Hf3VS4Se4 (Pm) was studied in LDA, where its density of states within about 0.4 eV of the Fermi level equals 0.363 states/eV per atom, its spin polarisation near the Fermi level equals 62.97 % and its largest spin moment on one atom equals 1.069 μB.
Within r2SCAN, a neutral Pd vacancy in Y5PdCu4 (P4/mmm) (40-atom cell) is found to have a density of states within about 0.4 eV of the Fermi level of 0.669 states/eV per atom.
TaMoCo5Al (Amm2) was studied in HSE06 (remark: doubtful: the cells may be in different spin or electronic states, so their differences needn't come from the stated change), where its density of states within about 0.4 eV of the Fermi level equals 0.532 states/eV per atom.
Within BEEF-vdW, a tin substitutional on niobium (next to 1 C and 5 N) in Ti5Nb3C2N6 (Pm) (1-in-6 replacement) is found to have a density of states within about 0.4 eV of the Fermi level of 0.435 states/eV per atom.
Within r2SCAN, Ba2SrTaO6 (P21/c) is found to have a density of states within about 0.4 eV of the Fermi level of 0.981 states/eV per atom.
BaPt2InSn (P-1) was studied in r2SCAN+SOC, where its density of states within about 0.4 eV of the Fermi level equals 0.525 states/eV per atom.
A neutral vacancy on the zirconium sublattice in ZrIr2In (P4/mmm) (32-atom supercell) was studied in PBEsol, where its density of states within about 0.4 eV of the Fermi level equals 0.355 states/eV per atom.
Within HISS, a neutral vacancy on the oxygen sublattice in Sc5O2 (P-1) (28-atom supercell) is found to have a density of states within about 0.4 eV of the Fermi level of 0.694 states/eV per atom.